First-principles data

Within r2SCAN shifted to the HSE06 gap+SOC, RbLiTeI₆ [P312, No. 149] is found to have a real part of the refractive index at 589 nm with the electric field perpendicular to c of 3.38 and a refractive index n in the crystallographic c direction at λ = 589 nm of 2.93.
Within r2SCAN+U shifted to the HSE06 gap, Gd2MgCrO6 [P-1] is found to have a n(589 nm) at 39° from the b axis of 2.12, a n at 589 nm along the indicatrix axis 41° from the crystallographic c axis of 2.29 and a real part of the refractive index at 589 nm with the electric field 40° off the a axis of 2.33.
C₈H₁₆MnN₈O₆ [P2₁/c, No. 14] was studied in r2SCAN+rVV10 shifted to the HSE06 gap, where its real part of the refractive index at 589 nm with the electric field 50° off the a axis equals 1.47, its real part of the refractive index for E ∥ b at 589 nm equals 1.76 and its n at 589 nm along the indicatrix axis 31° from the crystallographic c axis equals 1.82.
Within r2SCAN shifted to the HSE06 gap, Ca₂Cd₃O₅ [C2/m, No. 12] is found to have a 589 nm index of refraction with vibration direction approximately normal to (100) of 2.14, a real part of the refractive index for E ∥ b at 589 nm of 2.15 and a n at 589 nm along the indicatrix axis 4° from the crystallographic c axis of 2.15.
K₂NbBr₂Cl₄ [C2/m, No. 12] was studied in r2SCAN+rVV10 shifted to the HSE06 gap, where its real part of the refractive index at 589 nm with the electric field 24° off the a axis equals 1.64, its n at 589 nm along the indicatrix axis 10° from the crystallographic c axis equals 1.76 and its real part of the refractive index for E ∥ b at 589 nm equals 1.81.
Within r2SCAN+rVV10 shifted to the HSE06 gap, InPuCl₄ [C2/c, No. 15] is found to have a real part of the refractive index for E ∥ b at 589 nm of 1.91, a principal refractive index at 589 nm (axis nearly normal to the ab plane) of 1.91 and a real part of the refractive index at 589 nm with the electric field 10° off the a axis of 1.95.
Within r2SCAN+rVV10 shifted to the HSE06 gap, C₄H₄O₂N₂ [P-1, No. 2] is found to have a n at 589 nm along the indicatrix axis 26° from the crystallographic c axis of 1.48, a real part of the refractive index at 589 nm with the electric field 38° off the a axis of 1.91 and a n(589 nm) at 42° from the b axis of 2.11.
Tl₃Zn₂Cl₂F₅ [I4/mmm, No. 139] was studied in r2SCAN+rVV10 shifted to the HSE06 gap, where its real part of the refractive index at 589 nm with the electric field perpendicular to c equals 2.04 and its refractive index n in the crystallographic c direction at λ = 589 nm equals 2.00.